Computed values

Within one-shot HSE06 on r2SCAN+rVV10 orbitals and geometries, a Pca2_1 ZrO2 (010) slab in vacuum (6 cation layers) (polar c axis, 2×1 surface cell (54 Å²), unpassivated, 1 Sr_Zr + 1 V_O per cell, Sr in the surface cation layer) (remark: the same calculation in r2SCAN+rVV10 missed its lab check; includes a rearrangement of a face with the dopants in the middle) is found to have a dopant segregation energy referenced to the mid-film site, negative when segregation is favored of -0.821 eV per Sr.